Formula  Symmetry  Case  Theory  Result
Ru6Al5P  Immm  -  DFT-r2SCAN  a 4.182 Å; lattice constant b 5.939 Å; c 12.55 Å
monoclinic TiNi3Si8  C2/m, #12  point defect Sb_{Si} (site 2 of 4), 1 in 24  DFT-r2SCAN  a 6.504 Å; lattice constant b 3.756 Å; c 14.15 Å; avg. dopant–NN distance (10 neighbors) 2.695 Å; change in cell volume per atom 3.079 %
cubic Bi5Se8  F-43m, #216  point defect P_{Se} (4-fold site), 12.5% P  DFT-r2SCAN  a 11.92 Å; avg. dopant–NN distance (4 neighbors) 2.834 Å; change in cell volume per atom -3.800 %
Zr3Ti2Ir3  P63/mcm  Fe substituting for Ir, 8.33% Fe  DFT-r2SCAN  a 7.863 Å; c 5.293 Å; avg. dopant–NN distance (11 neighbors) 2.783 Å; change in cell volume per atom -0.700 %
monoclinic Ag4SbSe4  C2/m, #12  -  DFT-PBEsol  a 12.98 Å; lattice constant b 3.948 Å; c 10.31 Å; D_calc 6.954 g/cm^3; average nearest-neighbour interatomic distance 2.612 Å; cell angle beta (conventional cell) 128.2 °
rhombohedral V3RuNi3Si5  R3m, #160  point defect Ta_{V} (site 2 of 3), 1 in 9  DFT-r2SCAN  a 3.830 Å; c 39.84 Å; avg. dopant–NN distance (10 neighbors) 2.666 Å; change in cell volume per atom 0.965 %
M-YTaO4  -  point defect Mo_{Ta}, 12.5% Mo  DFT-HSE06  a 6.962 Å; lattice constant b 10.96 Å; c 5.046 Å; avg. dopant–NN distance (4 neighbors) 1.865 Å; change in cell volume per atom -0.090 %
rhombohedral Hf2CoNiSi2  R3m, #160  point defect Sb_{Si} (next to 3 Co and 1 Ni), 1 in 8  DFT-r2SCAN  a 4.103 Å; c 20.05 Å; avg. dopant–NN distance (4 neighbors) 2.568 Å; change in cell volume per atom 1.994 %